SrIrCoB2 (I-4m2)
functional: PBEsol
K_0: 105 GPa

Cd2In2O5 (R3m, #160), neutral Cd self-interstitial, 36 atoms/cell
functional: LDA
calculated energy gap between occupied and unoccupied states: 0.000 eV

RhSc3 (Pnma, #62)
functional: PET-OMAD-S (machine-learned potential)
enthalpy of formation: -0.52 eV/atom

As2Rh2Sr (I4/mmm, #139), Sn-on-As substitution, on 1 of 10 sublattice sites
functional: HSE12s
electronic density of states near the Fermi level (within about 0.4 eV): 0.400 states/eV per atom

La7Sr(100) surface (Immm, #71), film thickness 9.2 Å
functional: HSE06
calculated E_gap: 0.00 eV

IrLa (P6_3/mmc, #194), Sr-on-La substitution, on 1 of 16 sublattice sites
functional: r²SCAN
electronic density of states near the Fermi level (within about 0.4 eV): 0.426 states/eV per atom

P2Pt5(001) surface (C2/c, #15), film thickness 11.0 Å
functional: r²SCAN
surface energy γ: 1.59 J/m^2

Ag4ScY(110) surface (P4/mmm, #123), film thickness 10.1 Å
functional: r²SCAN
electron work function: 3.80 eV

AsBrCdHg (Pmma, #51), 2D sheet, number of layers: 2
functional: LDA
conduction band minimum below the vacuum level: 4.71 eV

AsGa2In3Sb4(100) surface (Imm2, #44), film thickness 8.9 Å
functional: r²SCAN
E_vac − E_VBM: 4.75 eV

HfCoGe (Pnma)
functional: SevenNet-0 (machine-learned potential)
enthalpy of formation: -0.71 eV/atom

Al5MoTi2 (P4/mmm, #123), neutral Ti-on-Al antisite (next to 8 Al and 4 Mo), 32 atoms/cell
functional: r²SCAN
mean radial displacement of the defect's first coordination shell (positive outward): 0.033 angstrom
largest displacement magnitude among host-lattice atoms: 0.143 angstrom

KLiO6Ta2 (R3, #146)
functional: PBEsol
electron effective mass m*: 0.84 mₑ

Cr15Sb (Cm, #8), middle dopant pair
functional: HSE06
electronic density of states near the Fermi level (within about 0.4 eV): 0.564 states/eV per atom

AsCdGeP(010) surface (Cc, #9), film thickness 16.5 Å
functional: PBEsol
surface energy γ: 0.65 J/m^2

NbMo4 (I4/m), (100) surface, 10.6 Å film
functional: r²SCAN
average distance from each atom to its closest neighbor: 2.656 angstrom
separation of the film's two opposite outermost atomic planes: 9.448 angstrom
closest atom–atom distance: 2.547 angstrom

silver indium diselenide (R-3m, #166), Te-on-Se substitution, on 1 of 26 sublattice sites
functional: r²SCAN
electronic density of states near the Fermi level (within about 0.4 eV): 0.305 states/eV per atom

Hf3C2Sb (P63/mmc), neutral Hf interstitial, 36-atom cell
functional: HSEsol
electronic density of states near the Fermi level (within about 0.4 eV): 0.284 states/eV per atom

Hf2NbS8Sn (P2/m, #10)
functional: r2SCAN+D3(BJ)
enthalpy of formation: -1.36 eV/atom

CuSnSbSe3 (P21/m), (010) surface, 10.0 Å film
functional: HISS
calculated E_g (direct): 1.108 eV

Ag2O4SiZn (Pc, #7)
functional: PBEsol
calculated largest energy gap near the Fermi level: 0.563 eV
calculated energy gap between occupied and unoccupied states: 0.563 eV

CsORb(11-20) surface (R3m, #160), film thickness 8.2 Å
functional: LDA
E_vac − E_VBM: 2.37 eV

CoCsF3(11-20) surface (P6_3/mmc, #194), film thickness 12.5 Å
functional: PBEsol
surface energy γ: 0.24 J/m^2

ordered SnS0.5Se1.5 (Pmn2_1, #31), neutral Sn monovacancy (next to 2 S and 4 Se), 24-site supercell, all Δμ = 0 relative to the elemental phases
functional: vdW-DF2
E_f: 1.90 eV

ScNbO4 (C2/m), (110) surface, 11.1 Å film
functional: HSE06
average distance from each atom to its closest neighbor: 1.900 angstrom
separation of the film's two opposite outermost atomic planes: 10.15 angstrom
closest atom–atom distance: 1.796 angstrom

Fe4Pt4Ni5 (P-1)
functional: PBEsol
remark: doubtful: it relaxed to a cell whose proportions differ from the given one's by over 8%
electronic density of states near the Fermi level (within about 0.4 eV): 0.911 states/eV per atom
spin polarisation in the vicinity of the Fermi level: -47.02 %
maximum local spin moment: 2.928 μ_B

In3N4Y (Pm-3m, #221), neutral Y monovacancy, 32 atoms/cell
functional: PBEsol
mean radial displacement of the defect's first coordination shell (positive outward): 0.065 angstrom
largest displacement magnitude among host-lattice atoms: 0.065 angstrom

Ga7AlSb8 (Pmm2), neutral Ga vacancy (site 3 of 5), 32-atom cell, from the pure elements
functional: r2SCAN+D3(BJ)-ATM
E_f: 2.41 eV

Al4Ga2P3Sb3 (P-4m2, #115), neutral P-on-Al antisite (site 1 of 2), 24-site supercell, all Δμ = 0 relative to the elemental phases
functional: SevenNet-l3i5 (machine-learned potential)
E_f: 1.72 eV

HfPt2S3Se3 (Cm, #8)
functional: HSE06+D3
calculated E_g (direct): 1.674 eV

Ir2Co2NiAl5 (P2/m)
functional: PBEsol
enthalpy of formation: -0.74 eV/atom

In3NiPd(10-10) surface (P-3m1, #164), film thickness 11.5 Å
functional: r²SCAN
electronic density of states near the Fermi level (within about 0.2 eV): 0.444 states/eV per atom